DFT results

## Pd4Cu3Sb2 (C2/m, #12), antimony-121 Mössbauer spectra
r2SCAN results
δ_IS (Sb, rel. to InSb): 1.24 mm/s
Sb quadrupole coupling constant: 2.32 mm/s
EFG tensor eigenvalue V_zz for Sb: -5.30 ×10²¹ V/m²
(V_xx − V_yy)/V_zz at the Sb site: 0.44

## Y2Pt4Ge3Sb (P-4m2), 121Sb Mössbauer spectrum
r2SCAN results
δ_IS (Sb, rel. to InSb): 0.35 mm/s
Sb quadrupole coupling constant: 4.31 mm/s
EFG tensor eigenvalue V_zz for Sb: -9.82 ×10²¹ V/m²
(V_xx − V_yy)/V_zz at the Sb site: 0.00

## FeSbSe (P2_1/c, #14), antimony-121 Mössbauer spectra
r2SCAN results
δ_IS (Sb, rel. to InSb): -0.77 mm/s
Sb quadrupole coupling constant: -14.97 mm/s
EFG tensor eigenvalue V_zz for Sb: 34.1 ×10²¹ V/m²
(V_xx − V_yy)/V_zz at the Sb site: 0.28

## Hf5CuSb3 (P6_3/mcm, #193), antimony-121 Mössbauer spectra
r2SCAN results
δ_IS (Sb, rel. to InSb): 2.19 mm/s
Sb quadrupole coupling constant: 1.66 mm/s
EFG tensor eigenvalue V_zz for Sb: -3.78 ×10²¹ V/m²
(V_xx − V_yy)/V_zz at the Sb site: 0.90

## La6SbAs3Te2 (C2/m), 121Sb Mössbauer spectrum
r²SCAN+rVV10 results
δ_IS (Sb, rel. to InSb): 1.09 mm/s
Sb quadrupole coupling constant: -0.69 mm/s
EFG tensor eigenvalue V_zz for Sb: 1.57 ×10²¹ V/m²
(V_xx − V_yy)/V_zz at the Sb site: 0.05

## Ni12In3Sb (P4/mmm, #123), antimony-121 Mössbauer spectra
r2SCAN results
δ_IS (Sb, rel. to InSb): 2.84 mm/s
Sb quadrupole coupling constant: -0.63 mm/s
EFG tensor eigenvalue V_zz for Sb: 1.44 ×10²¹ V/m²
(V_xx − V_yy)/V_zz at the Sb site: 0.00

## Zr2Ti2SbAs (I4mm, #107), antimony-121 Mössbauer spectra
r2SCAN results
δ_IS (Sb, rel. to InSb): 2.38 mm/s
Sb quadrupole coupling constant: -1.73 mm/s
EFG tensor eigenvalue V_zz for Sb: 3.94 ×10²¹ V/m²
(V_xx − V_yy)/V_zz at the Sb site: 0.00

## Sc4GeSbTe2 (P2/m, #10), antimony-121 Mössbauer spectra
r2SCAN results
δ_IS (Sb, rel. to InSb): 1.48 mm/s
Sb quadrupole coupling constant: 0.33 mm/s
EFG tensor eigenvalue V_zz for Sb: -0.74 ×10²¹ V/m²
(V_xx − V_yy)/V_zz at the Sb site: 0.53